[a mean-field microkinetic model on RPBE//rev-vdW-DF2 (worse than guessing on published processes)] Mo deposition on an Mo(110) substrate by thermal ALD with sequential exposures to MoI₄ and then NH₃, doses: 10 Pa for 2 s then 100 Pa for 10 s, with 5 s purges (remark: this model missed its lab check; unlimited, CVD-like growth from an endless supply of gas): net Mo growth per cycle (200 °C) = 0.67 atoms/nm², net Mo growth per cycle (300 °C) = 67 atoms/nm², net Mo growth per cycle (400 °C) = 1600 atoms/nm²